Simulation summary

[DFT (r2SCAN)] Ga2Sc (Imma), (112) surface plane: surface energy = 1.08 J/m²